monoclinic InSe / rev-vdW-DF2 / average volume per atom: 26.7 Å³/atom
NaOCN (R3m) / at 0 K, r2SCAN / largest clamped electro-optic coefficient: 0.71 pm/V / clamped Pockels figure of merit n³r maximised over direction: 3.0 pm/V / maximum clamped n³r/ε (ε along the applied field): 0.58 pm/V
Cs$_2$Li$_3$MgAs$_2$ (P3m1) / r²SCAN / ΔE$_f$: -0.68 eV per atom
Mn$_3$B$_4$ (Immm) / r²SCAN / degree of spin polarization of the current: 37 % / smallest unscreened plasma frequency for any polarisation direction: 3.08 eV / plasma frequency maximized over polarization directions: 4.33 eV / ρλ figure of merit: 14.7 10⁻¹⁶ Ω m² / ρλ figure of merit along the optimum axis: 12.0 10⁻¹⁶ Ω m² / resistivity × electron MFP, worst axis: 22.9 10⁻¹⁶ Ω m²
CuZnSn$_3$P$_5$ (P1) / r2SCAN+rVV10 / electron density-of-states effective mass: 0.07 m_0 / m*$_e$ along the lightest axis: 0.07 m_0 / effective electron mass m$_n$* in the direction of largest mass: 0.08 m_0 / energy separation to the next conduction band at the CBM: 2.01 eV / hole DOS mass: 0.60 m_0 / smallest principal effective mass of holes: 0.18 m_0
B$_2$SeS (R3m) / HSE06 / theoretical E$_g$ (direct): 4.08 eV
ZrGeF6 (R3) / r²SCAN / ΔE$_f$: -3.25 eV per atom
Pd$_3$HgTl$_2$ (P6/mmm) / phonons alone in r2SCAN, at 300 K / electronic mean free path ℓ at room temperature calculated with r²SCAN: 11.0 nm
K4NaBi2 (R-3m) / r2SCAN+rVV10 / theoretical bandgap: 0.00 eV
PbMgGeO$_4$ (Pnma) / r2SCAN+rVV10 / average volume per atom: 14.2 Å³/atom
NaSbSe$_2$ (C2/c) / r²SCAN / CBM effective mass: 0.31 m_0
CdZnS2 (P-4m2) / HSE06's gap, shifted by Allen-Heine-Cardona theory (PBEsol) and a learned potential's expansion (of a structure that only it relaxed) / theoretical energy gap (T = 300 K): 2.38 eV